First-principles data

atomic helium (one atom) on freestanding 1L 1H-MoSe2 with one vacancy in the top Se sublayer was studied in transition-state theory on RPBE-D3(0) on r2SCAN+rVV10 geometries (remark: not checked against measurements; rough, by a factor of ten or more; no tunnelling), where its log10 of the through-sheet barrier-crossing rate (s⁻¹ per pore, from the gas phase at 1 bar, 25 °C) equals -73.9 and its log10 of the through-sheet barrier-crossing rate (s⁻¹ per pore, from the gas phase at 1 bar, 400 °C) equals -29.0.
Within transition-state theory on RPBE-D3(0) on r2SCAN+rVV10 geometries, one Br atom on free-standing monolayer h-BN with a four-atom hole (one B and its three neighbours) (remark: not checked against measurements; bonds of the sheet break open; rough, by a factor of ten or more; no tunnelling) is found to have a base-10 logarithm of the through-sheet barrier-crossing rate in s⁻¹ (from the landing position, 25 °C) of -19.9 and a base-10 logarithm of the through-sheet barrier-crossing rate in s⁻¹ (from the landing position, 400 °C) of -2.3.
one Ne atom on free-standing monolayer 1H-MoS2 with a vacancy of one Mo and all its six S neighbours was studied in transition-state theory on RPBE-D3(0) on r2SCAN+rVV10 geometries (remark: not checked against measurements; the empty opening is metastable; rough, by a factor of ten or more; no tunnelling), where its log10 of the through-sheet barrier-crossing rate (s⁻¹ per pore, from the gas phase at 1 bar, 25 °C) equals -1.0 and its log10 of the through-sheet barrier-crossing rate (s⁻¹ per pore, from the gas phase at 1 bar, 400 °C) equals 3.4.
one F atom on free-standing monolayer 1H-WS2 with one S vacancy in the upper face was studied in transition-state theory on r2SCAN+rVV10 (remark: not checked against measurements; bonds of the sheet break open; the atom probably desorbs more easily than it passes; rough, by a factor of ten or more; no tunnelling), where its log10 of the rate of crossing the barrier through the sheet in s⁻¹, from where it lands from above, 25 °C equals -91.5, its log10 of the prefactor for crossing the barrier through the sheet in s⁻¹ (from where it lands from above, 25 °C) equals 12.6, its log10 of the rate of crossing the barrier through the sheet in s⁻¹, from where it lands from above, 400 °C equals -33.5 and its log10 of the prefactor for crossing the barrier through the sheet in s⁻¹ (from where it lands from above, 400 °C) equals 12.6.
Within transition-state theory on rev-vdW-DF2 on r2SCAN+rVV10 geometries, atomic neon (one atom) on freestanding 1L 1H-MoSe2 with one vacancy in the top Se sublayer (remark: not checked against measurements; bonds of the sheet break open; new bonds form within the sheet; rough, by a factor of ten or more; no tunnelling) is found to have a log10 of the through-sheet barrier-crossing rate (s⁻¹ per pore, from the gas phase at 1 bar, 25 °C) of -100.6 and a log10 of the through-sheet barrier-crossing rate (s⁻¹ per pore, from the gas phase at 1 bar, 400 °C) of -41.0.
one H atom on free-standing monolayer h-BN with a 21.8° tilt grain boundary of pentagons and heptagons containing B–B bonds (the relaxed defect's faces differ, one named the top side) was studied in transition-state theory on r2SCAN+rVV10 (remark: not checked against measurements; the atom probably desorbs more easily than it passes; rough, by a factor of ten or more; no tunnelling), where its log10 of the rate of crossing the barrier through the sheet in s⁻¹, from where it lands from above, 25 °C equals -16.3, its log10 of the prefactor for crossing the barrier through the sheet in s⁻¹ (from where it lands from above, 25 °C) equals 11.8, its log10 of the rate of crossing the barrier through the sheet in s⁻¹, from where it lands from above, 400 °C equals 0.2 and its log10 of the prefactor for crossing the barrier through the sheet in s⁻¹ (from where it lands from above, 400 °C) equals 12.6.
Within transition-state theory on RPBE-D3(0) on r2SCAN+rVV10 geometries, one Cl atom on free-standing graphene with a divacancy whose 4 rim atoms are replaced by O (remark: not checked against measurements; bonds of the sheet break open; the atom probably desorbs more easily than it passes; rough, by a factor of ten or more; no tunnelling) is found to have a base-10 logarithm of the through-sheet barrier-crossing rate in s⁻¹ (from the landing position, 25 °C) of -26.7 and a base-10 logarithm of the through-sheet barrier-crossing rate in s⁻¹ (from the landing position, 400 °C) of -5.1.